Calculated properties

1. platinum disulphide (PtS2) (space group P63mc): r²SCAN+rVV10 and r²SCAN Froehlich coupling parameter of the electron polaron 0.057, polaron binding energy E_pol (electron) 2.3 meV, electron effective mass including polaronic renormalisation 0.33 m_e, hole Fröhlich parameter α_h 0.195, hole polaron binding energy 7.9 meV, hole polaron effective mass 2.2 m_e
2. TlErSe2 (space group R-3m): r²SCAN+rVV10 and r²SCAN Froehlich coupling parameter of the electron polaron 2.26, polaron binding energy E_pol (electron) 46 meV, electron effective mass including polaronic renormalisation 1.4 m_e, hole Fröhlich parameter α_h 1.23, hole polaron binding energy 25 meV, hole polaron effective mass 0.33 m_e
3. Sr3AsP (space group P21/c): r²SCAN+rVV10 and r²SCAN Froehlich coupling parameter of the electron polaron 0.805, polaron binding energy E_pol (electron) 21 meV, electron effective mass including polaronic renormalisation 0.27 m_e, averaged LO-phonon energy E_LO 26 meV
4. LaY7O12 (space group C2/c): r2SCAN meta-GGA Froehlich coupling parameter of the electron polaron 2.13, polaron binding energy E_pol (electron) 153 meV, electron effective mass including polaronic renormalisation 0.95 m_e, averaged LO-phonon energy E_LO 70 meV